Compound; Space group; Theory; Remark; Result
V4Zn2O9; P-1, No. 2; r2SCAN+U; -; saturation magnetisation μ_0M_s 0.46 T
In9MgSc2; P4/mmm, No. 123; DFT-r2SCAN; elastically unstable; "elastic constant C11 78.6 GPa; elastic constant C12 49.5 GPa; elastic constant C13 44.5 GPa; elastic constant C33 81.3 GPa; elastic constant C44 -2.3 GPa; elastic constant C66 14.9 GPa"
TlFe2Cl8; C2/m; r2SCAN+U+rVV10; -; me* 5.90 m_0
GaNi6Se2; I4mm, No. 107; DFT-r2SCAN; -; "shear modulus 61.2 GPa; Young's modulus (Y) 159 GPa; Poisson ratio 0.30; mass density 8.18 g cm⁻³; bulk modulus (K) 132 GPa; elastic anisotropy (universal index) 0.09"